* oxygen diffusion from below toward the Ta(110) surface, θ_O = 1.6 nm⁻², IS: lowest subsurface minimum at depth ≤ 2.15 Å, FS: lowest on-surface minimum: BEEF-vdW on rescaled rev-vdW-DF2 geometries zero-point-exclusive overall barrier height 0.12 eV
* chlorine-terminated Si(001)-2×1 surface, reaction SiH4(g) + Cl* → SiH3* + HCl(g) (exchange with a surface group; the two bonds swap partners) at a surface Ge atom next to Ge, 2.36 nm² surface cell: ωB97M-V//r²SCAN+rVV10 (remark: not checked against measurements; includes a rearrangement after desorption; other bonds change too) max(E_j − E_i) over all states i and later states j of the reaction path, including the desorbed state 1.70 eV
* inward diffusion of C at the Si-terminated tetragonal WSi2(112) surface, 1.2 C atoms/nm², from its most stable site on the surface to that up to 2.15 Å deep: r²SCAN+rVV10 on rescaled rev-vdW-DF2 geometries (remark: not checked against measurements; a lower route may have been missed) zero-point-exclusive overall barrier height 1.32 eV
* amorphous AlF3, ligand transfer F* + Hhfac → hfac* + HF, which hands hfac to a top Al atom (originally bonded to 5 F), 1.39 nm² cell: ωB97M-V//r²SCAN+rVV10 (remark: r2SCAN+rVV10 missed its lab check on barriers; a higher saddle may lie on the way; a lower path may exist; one site of one small amorphous model; the barrier may be largely the molecule's release from another site; the product has a lower form) largest cumulative energy rise from any state to a later one on the reaction and desorption pathway 1.97 eV
* OH-terminated β-Ga2O3(010) with 5.8 terminal OH/nm² plus 5.8 bridging OH/nm², reaction OH* + CF3COOH → O2CCF3* + H2O (surface group's replacement), 1.37 nm² surface cell: ωB97M-V//r²SCAN+rVV10 (remark: not checked against measurements; no saddle was found; the barrier from the intact adsorbed state is unknown) max(E_j − E_i) over all states i and later states j of the reaction path, including the desorbed state 0.76 eV
* hydroxylated monoclinic HfO2(-111) bearing 2.3 μ1-OH, 2.3 bridging OH and 2.3 H2O per nm², etch step *Hf + *OH + HF(g) + H2O(g) → *Hf-F + H2O(g) + H2O(g) (HF turning OH into H2O, with H2O as the proton's relay), 1.31 nm² surface cell: r²SCAN+rVV10 (remark: not checked against measurements; a better way to the gas may need less; no saddle was found; the barrier from the intact adsorbed state is unknown) largest cumulative energy rise from any state to a later one on the reaction and desorption pathway 1.96 eV
* diffusion of subsurface O toward the Al/Ni-terminated NiAl(110) surface, weakest-bound of 7 O adatoms per supercell (10.0 atoms/nm²), from its preferred site 2.15 to 4.3 Å below the surface to its preferred subsurface site in the top 2.15 Å, others still adsorbed: rev-vdW-DF2 (remark: not checked against measurements) zero-point-exclusive overall barrier height 0.53 eV, zero-point energy (ZPE) contribution to the activation barrier -0.02 eV, prefactor of the rate constant at 300 °C 7.6e+12 s⁻¹
* outward diffusion of N at the ferromagnetic Co(0001) surface, 2.1 N atoms/nm², from the lowest-energy site at a depth of 2.15–4.3 Å to the lowest-energy site within 2.15 Å below the surface: BEEF-vdW on rescaled rev-vdW-DF2 geometries zero-point-exclusive overall barrier height 1.43 eV
* H out-diffusion at Si-terminated CoSi2(111), least tightly bound of 5 adsorbed H per cell (10.1 per nm²), returning to its most stable surface site from its most stable site up to 2.58 Å below, with the others kept on the surface: RPBE on rescaled rev-vdW-DF2 geometries (remark: not checked against measurements; the thin clean slab is slightly more stable with its upper planes slid; the saddle leads to a state with another adatom moved) zero-point-exclusive overall barrier height 0.49 eV
* Cl-covered Si(001)-2×1, strained by −3.0% in its plane, reaction SiH4(g) + Cl* → H* + SiH3Cl(g) (exchange with a surface group; the two bonds swap partners) at a surface Si atom, 2.22 nm² cell: ωB97M-V//r²SCAN+rVV10 with a CCSD(T) cluster correction (remark: not checked against measurements; includes a rearrangement after desorption) max(E_j − E_i) over all states i and later states j of the reaction path, including the desorbed state 1.82 eV
* C diffusion toward the bulk at the Rh(111) surface, θ_C = 1.8 atoms/nm², lowest surface minimum → lowest subsurface minimum ≤ 2.15 Å deep: r²SCAN+rVV10 on rescaled rev-vdW-DF2 geometries (remark: the slab may have a lower magnetic state) zero-point-exclusive overall barrier height 1.13 eV
* N diffusion into the Si-terminated IrSi(011) surface, axes b < a < c, 1.3 N atoms/nm², from its most stable site up to 2.15 Å deep to that 2.15 to 4.3 Å deep: r²SCAN+rVV10 on rescaled rev-vdW-DF2 geometries (remark: not checked against measurements; a whole plane shifted sideways, so it may depend on the slab's size) zero-point-exclusive overall barrier height 1.27 eV